Within HSEsol, the (111) face of cubic Rb₂ReCl₆ (Fm3̄m, cubic) (23.0 Å thick layer) (remark: not the ground state) is found to have an ionization potential (IP) of 6.51 eV.
A slab cut parallel to the (112̄0) plane of RbMgCrBr₆ (approximately 10 Å thick, with Cl on the outermost Br sites) was studied in r2SCAN meta-GGA, where its ionization potential (IP) equals 6.84 eV.
The (100) face of orthorhombic In₂Al₃P₃As₂ (Imm2, orthorhombic) (8.1 Å thick layer) was studied in r²SCAN+D3(BJ)-ATM, where its ionization potential (IP) equals 5.57 eV.
The (100) face of tetragonal HgTlCl (P4/nmm, tetragonal) (4.4 Å thick layer) was studied in GGA-PBEsol, where its ionization potential (IP) equals 5.73 eV.
The (110) face of chalcopyrite CdSnSb₂ (13.8 Å thick layer) was studied in SCAN+rVV10, where its ionization potential (IP) equals 4.69 eV.
The (001) face of tetragonal Pb₄SnTe₅ (I4/mmm, tetragonal) (16.0 Å thick layer) was studied in GGA-PBEsol, where its ionization potential (IP) equals 4.34 eV.
Al substituting for Sn in a sheet of SnAt2 (1 in 12) was studied in SOGGA, where its ionization potential (IP) equals 4.35 eV.
Within HISS, a slab cut parallel to the (100) plane of InGaN₂ (film thickness ca. 8 Å, Miller–Bravais indices {11-20} in the underlying hexagonal lattice) is found to have an ionization potential (IP) of 6.38 eV.
The (001) face of monoclinic FrAlPo₂ (C2/c, monoclinic) (12.3 Å thick layer) was studied in HSE06 hybrid DFT, where its ionization potential (IP) equals 5.07 eV.
Within r²SCAN+D3(BJ), an isolated sheet of monoclinic ZrSnS₃Se (Cm, monoclinic) (1L) (remark: doubtful) is found to have an ionization potential (IP) of 6.65 eV.
The (11-20) surface of Zr2N2Te (P63/mmc) (7.3 Å film) was studied in GGA-PBEsol, where its ionization potential (IP) equals 5.00 eV.
Within revTPSS, the (010) face of orthorhombic Pb₅S₂SeTe₂ (Imm2, orthorhombic) (6.2 Å thick layer) is found to have an ionization potential (IP) of 4.44 eV.
Within HSE06 hybrid DFT, the (010) surface of InAl2AsSb2 (Imm2) (6.5 Å film) is found to have an ionization potential (IP) of 5.48 eV.
The (110) face of orthorhombic Rb₂TeSe₂ (Cmc2₁, orthorhombic) (12.7 Å thick layer) was studied in N12-SX, where its ionization potential (IP) equals 4.29 eV.
The (010) surface of SrO2 (C2/c) (3.8 Å film) was studied in GGA-PBEsol, where its ionization potential (IP) equals 4.58 eV.
Within HISS, the (010) face of monoclinic Y₂Cu₂O₅ (C2/m, monoclinic) (7.8 Å thick layer) (remark: doubtful: this k-mesh is coarse for a metal) is found to have an ionization potential (IP) of 4.98 eV.
Within AM05, the (10-11) surface of α-quartz GeO2 (P3121) (6.9 Å film) is found to have an ionization potential (IP) of 7.50 eV.
Within r²SCAN+D3(BJ)-ATM, the (101̄0) face of trigonal CdZn₂Se₃ (P31m, trigonal) (18.4 Å thick layer) is found to have an ionization potential (IP) of 5.86 eV.
Within HSEsol, the (101̄0) face of trigonal Li₃CeBi₂ (P3̄m1, trigonal) (12.1 Å thick layer) is found to have an ionization potential (IP) of 3.92 eV.
Within AM05, As_P in a sheet of RhPCl₂ (1-in-9 replacement) (remark: doubtful) is found to have an ionization potential (IP) of 6.73 eV.
Within DFT-LDA, Ni_Li in a sheet of LiH₂N (Ni doping level: 8.33%) (remark: doubtful) is found to have an ionization potential (IP) of 4.11 eV.
Within optB86b-vdW, the (010) face of monoclinic SnGeBi₂Se₅ (Cm, monoclinic) (8.7 Å thick layer) is found to have an ionization potential (IP) of 4.87 eV.
Within sX-LDA, the (11-20) surface of NaLuSe2 (R-3m) (6.0 Å film) is found to have an ionization potential (IP) of 5.01 eV.
The (112̄0) face of rhombohedral strontium hexafluorotitanate (R3̄m, rhombohedral) (10.7 Å thick layer) was studied in GGA-PBEsol, where its ionization potential (IP) equals 9.30 eV.
The (100) face of tetragonal Ga₅PAs₂Sb₂ (I4̄m2, tetragonal) (8.2 Å thick layer) was studied in HSEsol, where its ionization potential (IP) equals 5.08 eV.
An isolated sheet of monoclinic WMoSe₂Te₂ (C2/m, monoclinic) (thickness of 2 layers) was studied in rev-vdW-DF2, where its ionization potential (IP) equals 4.41 eV.
Within DFT-LDA, the (112̄0) face of rhombohedral HgGa₄Sb₄Te (R3m, rhombohedral) (6.5 Å thick layer) is found to have an ionization potential (IP) of 4.91 eV.
An isolated sheet of monoclinic Sc₂BiSbTe₆ (Cm, monoclinic) (thickness of 2 layers) was studied in HSEsol (remark: doubtful), where its ionization potential (IP) equals 5.51 eV.
Within r2SCAN meta-GGA, the (100) face of tetragonal Al₅P₄Sb (I4̄, tetragonal) (4.4 Å thick layer) is found to have an ionization potential (IP) of 5.25 eV.
The (100) face of tetragonal Cu₂InAlTe₄ (I4̄, tetragonal) (15.2 Å thick layer) was studied in HSE06 hybrid DFT, where its ionization potential (IP) equals 5.19 eV.
The (010) surface of Y2Zr2O7 (C2/m) (4.7 Å film) was studied in DFT-LDA, where its ionization potential (IP) equals 5.45 eV.
Within DFT-LDA, the (110) face of orthorhombic MgVO₃ (Cmcm, orthorhombic) (9.3 Å thick layer) is found to have an ionization potential (IP) of 4.13 eV.